{"formula": "gallium vanadium oxide (Ga4V2O9)", "sg": "C2/m, monoclinic", "case": "gap: HSE06, wavelength: 589, thickness: 500", "xc": "r2SCAN+U with independent particles and HSE06's gap, at 589 nm", "real part of the refractive index at 589 nm (provided the direct gap exceeds the photon energy)": 1.96, "double refraction at 589 nm (if that is longer than the direct-gap wavelength)": 0.061}
{"formula": "Co3Ge5Si", "sg": "C2/m, monoclinic", "xc": "DFT-r2SCAN", "bulk modulus K [GPa]": 119}